compound & space group & method & result \\
\hline
Rb2HfMoN4 & I-4, no. 82 & r2SCAN & mean Bader basin volume (Rb) 26.2 Å³; mean Bader basin volume (Hf) 13.3 Å³; mean Bader basin volume (Mo) 12.0 Å³; mean Bader basin volume (N) 19.8 Å³ \\
Cu8Ga3 & C2/m, no. 12 & r2SCAN & mean Bader basin volume (Cu) 12.0 Å³; mean Bader basin volume (Ga) 12.9 Å³ \\
CsAuCl3 & Pm-3m & r²SCAN+rVV10 & mean Bader basin volume (Cs) 34.7 Å³; mean Bader basin volume (Au) 18.3 Å³; mean Bader basin volume (Cl) 26.7 Å³ \\
HoSe2 & P4/nmm, no. 129 & r2SCAN & mean Bader basin volume (Ho) 15.4 Å³; mean Bader basin volume (Se) 26.0 Å³ \\
Ca2Cu15Zn2 & R-3m, no. 166 & r2SCAN & mean Bader basin volume (Ca) 13.0 Å³; mean Bader basin volume (Cu) 13.9 Å³; mean Bader basin volume (Zn) 13.4 Å³ \\
Mg6PtIn & R-3m, no. 166 & r2SCAN & mean Bader basin volume (Mg) 7.8 Å³; mean Bader basin volume (Pt) 56.9 Å³; mean Bader basin volume (In) 51.5 Å³ \\
ScTaRu & Cmcm, no. 63 & r2SCAN & mean Bader basin volume (Sc) 10.4 Å³; mean Bader basin volume (Ta) 18.2 Å³; mean Bader basin volume (Ru) 23.3 Å³ \\
Ba2AlTe3O12 & R-3m, no. 166 & r2SCAN & mean Bader basin volume (Ba) 28.1 Å³; mean Bader basin volume (Al) 3.2 Å³; mean Bader basin volume (Te) 9.3 Å³; mean Bader basin volume (O) 14.4 Å³ \\
NiRhAs & Pnma & r2SCAN & mean Bader basin volume (Ni) 10.4 Å³; mean Bader basin volume (Rh) 15.1 Å³; mean Bader basin volume (As) 13.7 Å³ \\
Zr2AgAl3 & R-3m, no. 166 & r2SCAN & mean Bader basin volume (Zr) 17.4 Å³; mean Bader basin volume (Ag) 24.8 Å³; mean Bader basin volume (Al) 15.9 Å³ \\
Ca4Bi2O9 & P2_1/c, no. 14 & r2SCAN & mean Bader basin volume (Ca) 11.9 Å³; mean Bader basin volume (Bi) 12.7 Å³; mean Bader basin volume (O) 14.8 Å³ \\
Ba8HfTi7O24 & I4mm, no. 107 & r2SCAN & mean Bader basin volume (Ba) 20.7 Å³; mean Bader basin volume (Hf) 9.7 Å³; mean Bader basin volume (Ti) 7.1 Å³; mean Bader basin volume (O) 12.5 Å³ \\